Simulation summary

Ru5Pt [P-6m2], +0.75% biaxial strain in the (0001) plane by GGA-PBE → strain normal to the (0001) plane -0.478 %
In4Te2SeS [P3m1, #156], -3% biaxial strain in the (0001) plane by PBE+D3(BJ) → strain normal to the (0001) plane 1.897 %
MoSeS [P-6m2, #187], -0.75% biaxial strain in the (0001) plane by PBE+D3(BJ) → strain normal to the (0001) plane 0.286 %
Y2ScInN4 [R3m, #160], -4.5% biaxial strain in the (0001) plane by GGA-PBEsol → strain normal to the (0001) plane 2.571 %
CdCl2-type NiCl2, +1% biaxial strain in the (0001) plane by r2SCAN+rVV10 → strain normal to the (0001) plane -0.640 %
CoFe [P-6m2, #187], -1.5% biaxial strain in the (0001) plane by GGA-PBE → strain normal to the (0001) plane 1.149 %
Li6CS [P-6m2, #187], +3% biaxial strain in the (0001) plane by GGA-PBE → strain normal to the (0001) plane -0.310 %
ZnTe [P6422, #181], +0.75% biaxial strain in the (0001) plane by GGA-PBEsol → strain normal to the (0001) plane -0.647 %
GaAlPSb [P3m1], +2% biaxial strain in the (0001) plane by GGA-PBEsol → strain normal to the (0001) plane -0.855 %
HfZr [P-6m2, #187], +3% biaxial strain in the (0001) plane by GGA-PBEsol → strain normal to the (0001) plane -2.272 %
AgInBr2 [P-3m1, #164], +4.5% biaxial strain in the (0001) plane by GGA-PBE → strain normal to the (0001) plane -4.944 %
Cu2Ti3TeP6O24 [R3, #146], +3% biaxial strain in the (0001) plane by r²SCAN → strain normal to the (0001) plane -3.146 %
Y3Sc2InN6 [P3m1, #156], -0.5% biaxial strain in the (0001) plane by GGA-PBE → strain normal to the (0001) plane 0.248 %
In2GaAlO6 [R3, #146], +2.4% biaxial strain in the (0001) plane by GGA-PBEsol → strain normal to the (0001) plane -2.010 %
Ge3Si3N8 [P-6, #174], +1.2% biaxial strain in the (0001) plane by GGA-PBEsol → strain normal to the (0001) plane -0.489 %
Zr2TaNb2N5 [R3m], -0.75% biaxial strain in the (0001) plane by GGA-PBEsol → strain normal to the (0001) plane 0.789 %
In4TeSeS2 [P3m1, #156], +1% biaxial strain in the (0001) plane by PBE+D3(BJ) → strain normal to the (0001) plane -0.773 %
TiPtS2Se2 [P-3m1], +3% biaxial strain in the (0001) plane by rev-vdW-DF2 → strain normal to the (0001) plane -3.030 %
HfTi4Se10 [P-3m1], -1.2% biaxial strain in the (0001) plane by PBE+D3(BJ) → strain normal to the (0001) plane 0.550 %
alpha-GeTe [R3m, #160], -0.75% biaxial strain in the (0001) plane by GGA-PBEsol → strain normal to the (0001) plane 0.704 %
4H-SiC, -1% biaxial strain in the (0001) plane by GGA-PBE → strain normal to the (0001) plane 0.193 %
PbSiGe2 [P3m1, #156], +1% biaxial strain in the (0001) plane by GGA-PBEsol → strain normal to the (0001) plane -0.457 %
hexagonal Li3P [P63/mmc], +1% biaxial strain in the (0001) plane by GGA-PBEsol → strain normal to the (0001) plane -0.071 %
Mg3ZnSi2O8 [R-3m, #166], +1.6% biaxial strain in the (0001) plane by GGA-PBE → strain normal to the (0001) plane -0.931 %
Ge7Si [P3m1, #156], +1% biaxial strain in the (0001) plane by GGA-PBE → strain normal to the (0001) plane -0.329 %
hexagonal WSi2 [P6222, #180], -1.2% biaxial strain in the (0001) plane by GGA-PBE → strain normal to the (0001) plane 0.875 %
Ti5Ge3 [P63/mcm, #193], +1% biaxial strain in the (0001) plane by GGA-PBEsol → strain normal to the (0001) plane -0.385 %
Hg2SSe [P3m1, #156], +2.4% biaxial strain in the (0001) plane by GGA-PBE → strain normal to the (0001) plane -1.864 %
In3GaSe3S [P3m1, #156], +2% biaxial strain in the (0001) plane by r2SCAN+D3(BJ) → strain normal to the (0001) plane -1.325 %
InY2AlN4 [P3m1, #156], +0.5% biaxial strain in the (0001) plane by GGA-PBEsol → strain normal to the (0001) plane -0.685 %
GeSb2S4 [R3m, #160], +1.5% biaxial strain in the (0001) plane by rev-vdW-DF2 → strain normal to the (0001) plane -1.655 %
LaHg2 [P6/mmm, #191], -1% biaxial strain in the (0001) plane by GGA-PBE → strain normal to the (0001) plane 1.242 %